Computed values

compound, space group, theory, remark, formation energy [eV per atom]
ordered Sn0.2Ge0.2Si0.6, Imm2, vdW-DF2, doubtful: it includes the strain energy of another functional's geometry, 0.17
Mg2Pb5S5Se2, Cm, PET-OMat-S (machine-learned potential), -, -0.75
barium ruthenium arsenide (BaRuAs), P4/nmm, rVV10, -, -0.59
barium hafnium titanium oxide (Ba6HfTi3O14), Amm2, DFT (PBEsol), -, -3.24
Ba2Mg2SiGe, Pmc2_1, vdW-DF3-opt1, doubtful: it includes the strain energy of another functional's geometry, -0.49
intermetallic Ca5Cd4Sn, P4/mmm, hybrid DFT (HSE06), -, -0.39
InGa5BAs7, R3m, DFT-LDA, doubtful: it includes the strain energy of another functional's geometry, -0.16
ordered Si0.5Sn0.5, P3m1, DFT (r2SCAN), -, 0.15